According to r²SCAN+D3(BJ), KAgF2 [P63/mmc] (-1.5% biaxial strain in the (11-20) plane) has a lowest zone-center optical phonon frequency (negative if imaginary) of 38.94 1/cm, a ⟨ε∞⟩ of 2.580 and a static refractive index n(0) averaged over directions of 1.606.

According to DFT (PBEsol), tetragonal NaAlI4 [I-4, tetragonal] has a lowest zone-center optical phonon frequency (negative if imaginary) of 18.29 1/cm, a ⟨ε∞⟩ of 3.199, a static refractive index n(0) averaged over directions of 1.789 and a double refraction (ne − no) of 0.013.

According to BEEF-vdW, tetragonal B5N2P2As [I-4m2, tetragonal] (pressurized to 2.5 GPa) has a lowest zone-center optical phonon frequency (negative if imaginary) of 164.1 1/cm.

According to DFT (PBEsol), tetragonal Au2AgIn2Sn [P-4m2, tetragonal] (-2.25% biaxial strain parallel to (001)) has a lowest zone-center optical phonon frequency (negative if imaginary) of 41.02 1/cm.

At the SevenNet-0 (machine-learned potential) level, orthorhombic PdSbAs [Pmn21, orthorhombic] (+0.8% biaxial strain parallel to (001)) (remark: doubtful: it relaxed to a cell whose proportions differ from the given one's by over 8%) shows a lowest zone-center optical phonon frequency (negative if imaginary) of 31.67 1/cm.

According to rVV10, monoclinic In2PbGeTe2 [Cm, monoclinic] (+2% biaxial strain parallel to (001)) has a lowest zone-center optical phonon frequency (negative if imaginary) of 24.53 1/cm.

According to PET-MAD-S 1.6 (machine-learned potential), orthorhombic ordered NbAs0.25P0.75 [Pmm2, orthorhombic] (-4.5% biaxial strain parallel to (001)) has a lowest zone-center optical phonon frequency (negative if imaginary) of 80.55 1/cm.

At the MACE-MPA-0 (machine-learned potential) level, BaCdO2 [P3121] shows a lowest zone-center optical phonon frequency (negative if imaginary) of 19.48 1/cm.